| Formula | System | Functional | Remark | Isotropic Ge-73 hyperfine coupling of the atom with the most spin (charge state -1) [MHz] |
|---|---|---|---|---|
| Si dangling bond (backed by two Si and one Ge) with N in place of the Si near the interface of HfO2/SiO2 on Si0.75Ge0.25(001) strained to Si | 0.5 Å into Si0.75Ge0.25 from interface 1 (top (001) face of Si0.75Ge0.25, in contact with SiO2) | HSE06 hybrid DFT | one site in one model; this method missed its lab check | -277.7 |